First-principles data

The Al_Hf–In_Hf complex in m-hafnium(IV) oxide (q = -2) was studied in r2SCAN (remark: such values missed their lab check), where its O 1s binding energy shift relative to defect-free bulk in the initial-state approximation (single atom 4.2 Å from the defect centre) equals -0.68 eV. The Zr_Y–Zr_Y complex in cubic yttrium sesquioxide (Ia3̄) (charge state 0, at the Y site coordinated by 6 O at 2.25–2.33 Å) was studied in r2SCAN (remark: such values missed their lab check), where its O 1s binding energy shift relative to defect-free bulk in the initial-state approximation (single atom 1.3 Å from the defect centre) equals 0.52 eV, its O 1s binding energy shift relative to defect-free bulk in the initial-state approximation (single atom 2.6 Å from the defect centre) equals 0.29 eV, its O 1s binding-energy shift from the defect-free crystal in the initial-state approximation (average of 2 atoms 2.8 Å from the defect center) equals 0.29 eV, its initial-state ΔE_B(O 1s), defective minus perfect crystal, for a single atom 2.9 Å from the defect centre (lower signed value of 2 site types there) equals 0.20 eV, its average initial-state O 1s core-level shift (CLS, binding-energy scale) from pristine bulk for 2 atoms in the shell 2.9 Å from the defect center, higher in value of the shell's 2 environments equals 0.32 eV and its O 1s binding energy shift relative to defect-free bulk in the initial-state approximation (single atom 3.3 Å from the defect centre) equals 0.14 eV.